Within HISS, interstitial gallium near the interface between amorphous Al2O3 and the underlying amorphous InGa3Zn2O8 (6.8 Å into the amorphous InGa3Zn2O8 from interface 1, bonded to 4 O at charge +3, bonded to 1 In + 3 O at charge +1) (remark: one site in one model; a metastable level in HSE06; includes a wider rearrangement of the stack; not converged with the cell's size; the same calculation in HSE06 missed its lab check) is found to have a thermodynamic transition level ε(+2/+1) relative to the valence band maximum of amorphous InGa3Zn2O8 of 2.12 eV.